{"compound": "Ti3Cu2Pb3", "space_group": "P-62m", "method": "optB86b-vdW", "electronic DOS in a window of about ±0.4 eV centered on the Fermi energy [states/eV per atom]": 0.856}
{"compound": "GeLa2Rh3", "space_group": "R-3m", "method": "r2SCAN+SOC", "electronic DOS in a window of about ±0.4 eV centered on the Fermi energy [states/eV per atom]": 0.497}
{"compound": "B2CoFeLa", "space_group": "I-4m2", "system": "V_Fe^{0}, calculated in a cell of 25 atoms", "method": "DFT-PBEsol", "electronic DOS in a window of about ±0.4 eV centered on the Fermi energy [states/eV per atom]": 0.620}
{"compound": "CuMg2Sc", "space_group": "C2/m", "method": "SOGGA", "electronic DOS in a window of about ±0.4 eV centered on the Fermi energy [states/eV per atom]": 0.681}
{"compound": "Al8ScV4", "space_group": "I4/mmm", "method": "rev-vdW-DF2", "electronic DOS in a window of about ±0.4 eV centered on the Fermi energy [states/eV per atom]": 0.716}
{"compound": "AgPb4", "space_group": "Ccce", "method": "DFT-r2SCAN", "electronic DOS in a window of about ±0.4 eV centered on the Fermi energy [states/eV per atom]": 0.458}
{"compound": "Ba2Au4AlGe3", "space_group": "P-4m2", "method": "DFT-HSE06", "electronic DOS in a window of about ±0.4 eV centered on the Fermi energy [states/eV per atom]": 0.391}
{"compound": "Se2Ta", "space_group": "P-6m2", "method": "HSE06+D3(BJ)", "electronic DOS in a window of about ±0.4 eV centered on the Fermi energy [states/eV per atom]": 0.550}
{"compound": "Sn6V6Y", "space_group": "P6/mmm", "method": "DFT-PBEsol", "electronic DOS in a window of about ±0.4 eV centered on the Fermi energy [states/eV per atom]": 0.632}
{"compound": "La6NOSn2", "space_group": "Fm-3m", "system": "P_N, 1 out of 4", "method": "WC", "electronic DOS in a window of about ±0.4 eV centered on the Fermi energy [states/eV per atom]": 0.778}
{"compound": "Nb5Se4", "space_group": "I4/m", "system": "N substituting for Se, 1 in 12", "method": "DFT-PBEsol", "electronic DOS in a window of about ±0.4 eV centered on the Fermi energy [states/eV per atom]": 0.520}
{"compound": "ordered Sr0.25Ca0.75Mg", "space_group": "P4/mmm", "system": "Zr_Ca (site 1 of 3), dopant: Zr, 16.7%", "method": "DFT (LDA)", "electronic DOS in a window of about ±0.4 eV centered on the Fermi energy [states/eV per atom]": 0.911}